First-principles data

r2SCAN+rVV10 predicts that the trigonal BiGaTeO₆(112̄2) surface in #149 has a surface energy of 1.1 J/m².
r2SCAN predicts that the tetragonal Fe₆GeSi(111) surface in #123 has a surface energy of 2.1 J/m².
r2SCAN gives a (011̄2)-oriented surface of rhombohedral CeIr₃ intermetallic in #166 a surface energy of 2.0 J/m².
r2SCAN+rVV10 predicts that the orthorhombic Sb₂TeS₅(001) surface in #59 (remark: perhaps lowered by a distortion) has a surface energy of 0.2 J/m².
r2SCAN gives the (001) surface of Mn2FeGa3 in Cmce a surface energy of 1.4 J/m².
r2SCAN+rVV10 predicts that a (112)-oriented surface of orthorhombic SrSnS₃ (strontium tin sulfide) in #62 has a surface energy of 0.7 J/m².
r2SCAN predicts that a (101)-oriented surface of orthorhombic Ba₅Ga₄Se₁₀ (barium gallium selenide) in #67 has a surface energy of 0.3 J/m².
r2SCAN predicts that a (110)-oriented surface of cubic Ag₃In intermetallic in #225 has a surface energy of 0.8 J/m².
r2SCAN gives a (201)-oriented surface of monoclinic Co₂Ir intermetallic in #8 a surface energy of 2.5 J/m².
r2SCAN predicts that the (100) surface of BiAl2S4 in P4/nnc has a surface energy of 0.3 J/m².
r2SCAN+rVV10 gives the (110) surface of Na2AgP in Cmcm a surface energy of 0.6 J/m².
r2SCAN+rVV10 predicts that the (112) surface of CuMgGaTe3 in Cm has a surface energy of 0.5 J/m².